1. monoclinic MnZn2Bi2O8 [P21/c]: r²SCAN largest spin moment on one atom 2.850 μB
2. tetragonal Y2FeAlO6 [P4/mmm]: PBE (remark: doubtful) largest spin moment on one atom 2.018 μB
3. tetragonal Fe2PdZn [P4/mmm]: PBE (remark: not the ground state) largest spin moment on one atom 2.734 μB
4. hexagonal GdCuSb [P63/mmc]: PBEsol largest spin moment on one atom 6.971 μB
5. cubic Y6PtNi12Al4 [Im-3m]: PBE largest spin moment on one atom 0.000 μB
6. cubic MnSe2 [Pa-3]: r²SCAN largest spin moment on one atom 4.453 μB [measured: MnSe2 (cubic, Pa-3): ordered moment = 5 μB (for Mn, 4.2 K)]
7. orthorhombic MoMnO4 [Cmmm]: PBE largest spin moment on one atom 3.180 μB
8. spinel ZnCr2S4 [Fd-3m], -1.6% biaxial strain in the (001) plane: PBE largest spin moment on one atom 2.713 μB, energy relative to the unstrained cell 4.311 meV/atom, mean in-plane stress, positive in tension -2.233 GPa